{"compound": "P in place of Co at the CoSi(001) (B20) / TiN(111) (Ti-terminated) coincidence interface", "system": "one impurity atom per 1.15 nm², near-coincidence match of 6:15 surface cells, in-plane rotation 0°, misfit accommodated by straining TiN 1.5% and -2.4%", "method": "PBEsol", "remark": "not checked against measurements; an idealized interface, with no sites tried inside the TiN; the interface was relaxed in a higher electronic state; the solute relaxes over 1 Å off that site", "energy change on moving the solute from a substitutional site in bulk CoSi to the most stable segregation site [eV]": -3.31}